When the recoil ejection of SiBr from the surface of Si(111), with one H on each top Si atom, then modified (H replaced by Br: 2.6 per nm²) (kick along the outward normal to the group SiBr as a whole, which has 3 Si-Si bonds to the surface and whose Si lies 2.25 Å below the highest atom, 1.15 nm² cell at 0 K, one trajectory after a recoil of 18.73 eV) is calculated with r2SCAN molecular dynamics, the max. displacement in the slab as the SiBr group gets clear is 0.48 Å.